Simulation summary

LAK on r2SCAN geometries predicts that a Zn atom (bonded to 5 O; 2.61 Å from the defect) at interstitial H (charge -1; as a hydroxyl; nearest metals Ga at 2.2 Å, In at 2.5 Å, Zn at 2.6 Å, Ga at 2.7 Å and Ga at 2.8 Å) in a-InGaZnO4 model prepared by cooling at 3 K/ps (remark: such values missed their lab check; a learned potential made the glass; it may ionize in a larger cell; metals trap two of the electrons, and in HSE06 such forms are almost never as stable as charge +1; includes a lasting rearrangement of the glass) has a quadrupole coupling C_Q of ⁶⁷Zn of -26.3 MHz.